| formula | space group | case | method | calculated band gap including spin-orbit coupling [eV] | calculated smallest valence-to-conduction band separation at the same k-point [eV] | calculated E_g bowing factor [eV] |
|---|---|---|---|---|---|---|
| ScTa0.1Nb0.9O4 | P2/c, #13 | random solid solution | hybrid DFT (HSE06) | 5.16 | 5.19 | 0.48 |